{"compound": "GaN(0001), with three Cl for every four top Ga atoms", "system": "one impact of a neutral 25 eV Ar atom, incident along the normal, aimed at a point 0.1 Å from the highest atom, which is Cl, on a line that passes 0.13 Å from Cl 2.1 Å above the top and 0.40 Å from Ga at the top, slab at 0 K, depths below the host's highest atom, negative above it", "method": "r²SCAN molecular dynamics", "remark": "one trajectory, not a mean", "projectile depth at 1.2 fs [Å]": -5.77, "projectile depth at 7.1 fs [Å]": -5.12, "projectile depth at 13 fs [Å]": -4.47, "projectile depth at 19.4 fs [Å]": -3.83, "projectile depth at 24.2 fs [Å]": -3.47, "projectile depth at 38.4 fs [Å]": -3.29}
{"compound": "diamond cubic Si", "space_group": "Fd-3m", "system": "Ga on Si's site next to Pt on Si's site, charge 0, spin 1/2, about Cs symmetry, nucleus: Pt with 3 Si at 2.33 to 2.35 Å and 1 Ga at 2.50 Å, part of the defect and with the most spin", "method": "PBEsol on HSE06 geometries", "remark": "transition-metal guests' couplings missed their lab check; the orbital term is left out, and may be large", "anisotropic ¹⁹⁵Pt hyperfine coupling constant b (A∥ = a + 2b) [MHz]": 201}
{"compound": "TiTaN2", "space_group": "No. 141", "system": "zinc hopping between interstitial positions, ordered alloy", "method": "PBEsol on r²SCAN geometries", "remark": "not checked against measurements", "migration energy along [100] [eV]": 0.70, "E_m (3D) [eV]": 0.80, "highest saddle-point energy along the Zn diffusion path relative to bulk Zn [eV]": 9.98}
{"compound": "MgSiO3 glass", "system": "reaction Mg-O + NH3 → Mg-NH2 + H-O of one molecule with one Mg-O bond, at a representative 2.09 Å Mg–O bond, with the attacked Mg coordinated by 5 O, and the leaving O by 1 Si and 3 Mg at 91°, 95° and 104° to that bond", "method": "PBE0-D3(BJ) on r²SCAN+rVV10 geometries", "remark": "a learned potential made the glass", "calculated zone-center band gap of the bare supercell before adding the molecule [eV]": 6.20, "calculated zone-centre energy gap of the cell before the neighbouring molecule reacts [eV]": 5.90, "calculated HOMO–LUMO gap of the product cell at Γ [eV]": 5.93}
{"compound": "SiH4* dissociating into SiH3* and H* on Ru/Si-terminated RuSi (CsCl type) (110) precovered with 6.2 CO per square nanometre", "system": "periodic surface cell of 0.97 square nanometres", "method": "rev-vdW-DF2", "remark": "not checked against measurements; it may split as it lands", "reaction energy for separately adsorbed reactants and products [eV]": -0.28}
{"compound": "InGaZnO4 (amorphous, 6.9 surface OH per nm²)", "system": "C atom (in C8H19N2Ta; bonded to 2 H, N and C; one of 2 alike) of the adsorbed product of the step O-H* + O-Ta(NtBu)(NEt2)2* → (O)2Ta(NtBu)(NEt2)* + HNEt2 (earlier: Ta(NtBu)(NEt2)3 binds at O-H and loses NEt2 as HNEt2), areal coverage of 0.86 per square nanometer", "method": "PBEsol ΔSCF on r²SCAN+rVV10 geometries", "remark": "not checked against measurements; one small patch, and a learned potential made the glass; the surface is metastable, as it has a lower form; the product may have lower forms", "core-level C 1s binding-energy shift (relative to C bonded to 2 H, N and C in gaseous Ta(NtBu)(NEt2)3, a mean over 6 such atoms) [eV]": -1.00}
{"compound": "amorphous 4:1:1 indium-gallium-zinc oxide", "system": "Zn atom (bonded to 4 O; 2.71 Å from the defect) at interstitial H (charge +1; as a hydroxyl; nearest metals In at 2.7 Å, Zn at 2.7 Å, Zn at 2.8 Å, In at 2.8 Å and In at 2.9 Å)", "method": "r2SCAN", "remark": "not checked against measurements; a learned potential made the glass; without the cell's charged background, about 0.2 eV higher per unit of positive charge; with the core hole its sign may differ", "initial-state ΔBE(Zn 1s) vs. the Zn mean in the defect-free film [eV]": 0.35, "change in the atom's initial-state Zn 1s binding energy on introducing the defect [eV]": 0.15}
{"compound": "amorphous Ga2O3", "system": "Ga atom (neighbours O at 1.87, 1.88 and 1.90 Å; nearest metal Ga at 2.99 Å; 3.79 Å from the defect) with the most spin in its sphere at an O vacancy holding one H (charge 0; as H on metal; the missing O was bonded to 3 Ga; nearest metals Ga at 2.0 Å, Ga at 2.1 Å, Ga at 2.1 Å, Ga at 3.0 Å and Ga at 3.2 Å)", "method": "HSE06 on r²SCAN geometries", "remark": "a learned potential made the glass; this form is never the stable one in HSE06", "integrated s spin density within the atom's PAW sphere [electrons]": 0.182, "α minus β p-electron population in the atom's PAW sphere [electrons]": 0.128, "local d spin magnetization in the PAW sphere [electrons]": 0.006}
{"compound": "aqueous [Mn(C2O4)2(H2O)2]²⁻ ion", "system": "distorted octahedral, sextet, ligand bound by 4 carboxyl O; ligand, in any protonation state: oxalate", "method": "ωB97M-V/SMD//B3LYP-D4 with no outer waters", "WBI(Mn–O_carboxyl)": 0.17, "WBI for the Mn–O_water bond": 0.13}
{"compound": "near-interfacial Si-site C in the SiO2/4H-SiC(11-20) system", "system": "4H-SiC side of interface 1, 0.9 Å deep, C_3O_1 site", "method": "TASK", "remark": "one site in one model; the same calculation in HSE06 missed its lab check", "ε(0/-1) − E_VBM, 4H-SiC [eV]": 2.62}
{"compound": "lone Ti adatom at a square-microfaceted A step on Re(0001)", "method": "PBEsol", "ΔE(terrace → step foot) [eV]": -1.054}
{"compound": "isolated slab with 7 metal-atom layers built from bulk antipolar Pbca HfO2 in the (100) orientation", "system": "indices defined for lattice constants 10.0, 5.2, 5.0 Å, nothing adsorbed", "method": "r²SCAN+rVV10", "remark": "not checked against measurements", "d_1,2 (cation layers numbered from the higher-E_vac surface) [Å]": 2.638, "d_3,4 (cation layers numbered from the higher-E_vac surface) [Å]": 2.679, "d_4,5 (cation layers numbered from the higher-E_vac surface) [Å]": 2.303, "d_5,6 (cation layers numbered from the higher-E_vac surface) [Å]": 2.693, "d_6,7 (cation layers numbered from the higher-E_vac surface) [Å]": 2.249}
{"compound": "reaction Hf(N(CH3)2)(NH3)(Cp)* → Hf(NH3)(Cp)* + N(CH3)2* on Hf/N-terminated HfN(100)", "method": "rev-vdW-DF2", "r(Hf···N) of the scissile bond in the transition structure [Å]": 3.35, "abs(ν_imag) at the TS, rigid slab [1/cm]": 161, "Bader charge on the adsorbate in the transition state (net) [e]": -0.29, "ΔE_ZPE‡ for the forward reaction [eV]": -0.01}
{"compound": "N(CH3)2(ads) on (Co,Si)-terminated CoSi(100) (Si precoverage = 12.8 atoms/nm²)", "system": "periodic surface cell of 1.17 square nanometres", "method": "rev-vdW-DF2", "net Bader charge of the adsorbate [e]": -0.78, "adsorption-induced work function shift Δφ [eV]": -0.75, "highest harmonic vibrational frequency of the adsorbate [1/cm]": 3023}
{"compound": "Rh", "space_group": "No. 225", "system": "randomly distributed substitutional Pt on Rh sites, N_defects/N_sites = 25.0/100", "method": "LDA on PBEsol geometries", "g(E_F), electronic density of states per atom at the Fermi level [states/(eV atom)]": 1.4}
{"compound": "an extra B atom in amorphous Ta36Si14N50", "system": "mean over cells", "method": "r²SCAN on a learned potential's geometries", "remark": "a learned potential made the glass", "mean hop length along the easiest spanning path [Å]": 1.1}